crystal & case & functional & shortest Fe-C distance (center to ligand) [Å] & longest Fe-C distance (center to ligand) [Å] & smallest C-Fe-C angle [degrees] & largest C-Fe-C angle [degrees] & smallest C-Fe-Cp angle [degrees] & largest C-Fe-Cp angle [degrees] \\
\hline
gaseous FeCpMe(CO)2 & name: dicarbonyl(cyclopentadienyl)(methyl)iron & ωB97X-D3(BJ) & 1.767 & 2.107 & 86 & 95 & 122 & 127 \\